Computed values

O adsorbed on clean InP(110), coverage 16.3 nm⁻², reaction H2O(g) → O(surface) + H2(g), 1.47 nm² cell by RPBE//r2SCAN+rVV10 (remark: r2SCAN+rVV10 missed its lab check on metals; a rebuilt layer, which a real surface needn't reach) → mean ΔE<sub>rxn</sub> from zero up to this coverage -0.19 eV
oxygen-modified NiSi(010) (initially bare, 3.5 adsorbed O/nm², Pnma indexing with b as the smallest lattice constant), reaction 1/2 O2(g) → O(surface), 1.13 nm² cell by rev-vdW-DF2//r2SCAN+rVV10 (remark: not checked against measurements; a rebuilt layer, which a real surface needn't reach; the starting surface has a lower form) → mean ΔE<sub>rxn</sub> from zero up to this coverage -3.73 eV, mean ΔE<sub>rxn</sub> from 0.9 nm⁻² up to this coverage -3.80 eV